At the PBE level, Mo6GaAs (Pm-3) shows a ρ of 9.832 g/cc, a ⟨d$_{NN}$⟩ of 2.550 Å, a cell length a of 4.955 Å and an avg. NN distance at the As site (12 neighbors) of 2.770 Å.

According to LDA, SnTe2 (Fd-3m) (+1.5% biaxial strain in the (001) plane) has a ρ of 6.926 g/cc, a ⟨d$_{NN}$⟩ of 2.952 Å, a minimum first-shell coordination distance d$_{min}$ of Te of 2.952 Å, a distance from Te to its farthest first-shell neighbor of 2.963 Å and an ε$_{⊥}$ (normal to the (001) plane) of -1.921 %.

According to PBE, YSi2TaO8 (I-4) has a ρ of 6.167 g/cc, a ⟨d$_{NN}$⟩ of 1.749 Å, a cell length a of 4.771 Å, a c lattice constant of 10.74 Å and an avg. NN distance at the Y site (8 neighbors) of 2.324 Å.

At the PBEsol level, Ba$_{2}$ZrHfO$_{6}$ (P4/mmm, tetragonal) shows a ρ of 7.318 g/cc, a ⟨d$_{NN}$⟩ of 2.254 Å, a cell length a of 4.172 Å, a c lattice constant of 8.347 Å and an avg. NN distance at the Hf site (6 neighbors) of 2.081 Å.

According to PBE, Pb$_{2}$TiNbO$_{6}$ (P4/mmm, tetragonal) has a ρ of 8.262 g/cc, a ⟨d$_{NN}$⟩ of 2.157 Å, a cell length a of 4.030 Å, a c lattice constant of 8.057 Å and an avg. NN distance at the Ti site (6 neighbors) of 2.011 Å.

At the PBEsol level, KLaTi$_{2}$O$_{6}$ (P4/mmm, tetragonal) shows a ρ of 5.224 g/cc and a ⟨d$_{NN}$⟩ of 2.097 Å.

According to PBE+D3(BJ), B1 indium mononitride has a ρ of 8.400 g/cc, a ⟨d$_{NN}$⟩ of 2.335 Å, a cell length a of 4.670 Å and a shortest In nearest-neighbor distance of 2.335 Å. Experimentally, InN (wurtzite, P63mc) has a density of 6.813 g/cm³ (300 K, X-ray density).

At the PBEsol level, ZrIr$_{6}$Ge$_{3}$Si$_{3}$ (P$\bar{6}$m2, hexagonal) shows a ρ of 13.01 g/cc, a ⟨d$_{NN}$⟩ of 2.489 Å, a cell length a of 5.412 Å, a c lattice constant of 7.784 Å and an avg. NN distance at the Ir site (10 neighbors) of 2.638 Å.

According to PBE, LaAlO3 (C2/m) has a ρ of 5.129 g/cc, a ⟨d$_{NN}$⟩ of 1.993 Å, a cell length a of 13.57 Å, a unit cell dimension b of 3.508 Å, a c lattice constant of 6.474 Å and a lattice angle β of the conventional cell of 115.9 °. When LaAlO3 (perovskite, R-3c) is measured, the density is 6.532 g/cm³ (from unit-cell volume).

At the PBE level, lithium metathioborate (LiBS$_{2}$) (I$\bar{4}$2d, tetragonal) shows a ρ of 2.285 g/cc, a ⟨d$_{NN}$⟩ of 2.063 Å, a cell length a of 5.369 Å, a c lattice constant of 8.256 Å and an avg. NN distance at the Li site (4 neighbors) of 2.422 Å.

At the PBEsol level, MnCo$_{2}$Pt$_{3}$Ni$_{2}$ (P4mm, tetragonal) shows a ρ of 14.67 g/cc, a ⟨d$_{NN}$⟩ of 2.536 Å, a cell length a of 2.663 Å and an avg. NN distance at the Mn site (12 neighbors) of 2.502 Å.

According to PBEsol, CaSrTi$_{2}$O$_{6}$ (Amm2, orthorhombic) has a ρ of 4.551 g/cc, a ⟨d$_{NN}$⟩ of 2.005 Å, a cell length a of 7.705 Å, a unit cell dimension b of 5.474 Å, a c lattice constant of 5.527 Å and an avg. NN distance at the Ca site (12 neighbors) of 2.739 Å.

According to LDA, Cr3MoN2 (Imm2) has a ρ of 7.839 g/cc, a ⟨d$_{NN}$⟩ of 1.932 Å, a cell length a of 3.820 Å, a unit cell dimension b of 4.006 Å, a c lattice constant of 7.751 Å and an avg. NN distance at the Cr site (3 neighbors) of 1.943 Å.

According to PBEsol, AgCuCoSn (F-43m) has a ρ of 9.866 g/cc, a ⟨d$_{NN}$⟩ of 2.672 Å, a cell length a of 6.171 Å and an avg. NN distance at the Co site (8 neighbors) of 2.672 Å.

According to rVV10, GeIn$_{3}$SbS$_{7}$ (P3m1, trigonal) has a ρ of 4.541 g/cc, a ⟨d$_{NN}$⟩ of 2.655 Å, a cell length a of 3.905 Å, a c lattice constant of 21.14 Å and an avg. NN distance at the In site (6 neighbors) of 2.725 Å.

According to rev-vdW-DF2, WSeTe (P$\bar{3}$m1, trigonal) has a ρ of 9.409 g/cc, a ⟨d$_{NN}$⟩ of 2.616 Å, a cell length a of 3.418 Å, a c lattice constant of 13.62 Å and an avg. NN distance at the W site (6 neighbors) of 2.644 Å.